Formula & Symmetry & System & Functional & Isotropic principal value of the elastic dipole (positive if it expands the crystal) (charge -1, Fermi level at the valence band top) [eV] \\
\hline
zinc-blende InP & F-43m & Be on In's site, in its lowest form at each charge & HSE & -11.0 \\